[transition-state theory on rev-vdW-DF2//r2SCAN+rVV10] amorphous SiO2 with 4.1 OH per nm², reaction O-H* + HfCp(NMe2)3 → O-Hf(C5H5)(NMe2)2* + HNMe2 (HfCp(NMe2)3 = (cyclopentadienyl)tris(dimethylamido)hafnium) at a full inhibitor layer of 1,2,4-triazole (bound by triazole + OH* → C2H2N3* + H2O; 3.4 per nm²), less one molecule per cell,, 1.45 nm² cell, gas at 10 Pa (remark: not checked against measurements; from a constrained structure, not a true saddle; one patch of a glass that a learned potential made; the slab has a lower form; with estimated vibrations): log10 of the net rate per site in s⁻¹, ignoring competing reactions (150 °C) = -3.4, log10 of the net rate per site in s⁻¹, ignoring competing reactions (250 °C) = -3.7, log10 of the net rate per site in s⁻¹, ignoring competing reactions (350 °C) = -3.9